Simulation summary

1. Ag3 Co3 Sn2 [R-3m, #166]: PBEsol mean density of states in a window of roughly ±0.2 eV centred on EF 1.121 states/eV per atom, spin polarization near EF -64.20 %, largest local magnetic moment (spin contribution) 1.522 μ_B
2. Fe2 Pd1 Ru1 [P4/mmm, #123]: PBEsol (remark: not the ground state) mean density of states in a window of roughly ±0.2 eV centred on EF 1.585 states/eV per atom, spin polarization near EF -26.47 %, largest local magnetic moment (spin contribution) 2.789 μ_B
3. Cd1 S1 Se1 Sn1 [Pmm2, #25]: r2SCAN mean density of states in a window of roughly ±0.2 eV centred on EF 0.133 states/eV per atom
4. Co1 Hf2 Ni3 Si4 [C222, #21]: PBEsol mean density of states in a window of roughly ±0.2 eV centred on EF 0.548 states/eV per atom, spin polarization near EF 4.06 %, largest local magnetic moment (spin contribution) 0.492 μ_B
5. Fe4ZnB4Si [Cmmm], spins ferromagnetic: LAK mean density of states in a window of roughly ±0.2 eV centred on EF 0.259 states/eV per atom, spin polarization near EF -17.04 %, largest local magnetic moment (spin contribution) 1.662 μ_B
6. Al4 Ba1 [I4/mmm, #139], under 4 GPa pressure: optB86b-vdW mean density of states in a window of roughly ±0.2 eV centred on EF 0.257 states/eV per atom
7. Be3 Bi2 In1 P1 [P-6m2, #187]: PBEsol mean density of states in a window of roughly ±0.2 eV centred on EF 0.361 states/eV per atom
8. Cu1 O2 Sc1 [P4/mmm, #123]: LDA mean density of states in a window of roughly ±0.2 eV centred on EF 0.303 states/eV per atom, average vF 5.067 10⁵ m/s
9. Cu1 Pb1 S2 [P4/mmm, #123], in the PbCuSe2 lattice: LDA mean density of states in a window of roughly ±0.2 eV centred on EF 0.674 states/eV per atom, average vF 4.455 10⁵ m/s
10. ZrAg3B2 [P6/mmm], on the lattice of ZrCo3B2: PBEsol mean density of states in a window of roughly ±0.2 eV centred on EF 0.312 states/eV per atom
11. Ir5 Ru1 [C2/m, #12], -3.6% [001] uniaxial strain: WC mean density of states in a window of roughly ±0.2 eV centred on EF 0.834 states/eV per atom
12. maldonite (Au2Bi): LDA mean density of states in a window of roughly ±0.2 eV centred on EF 0.228 states/eV per atom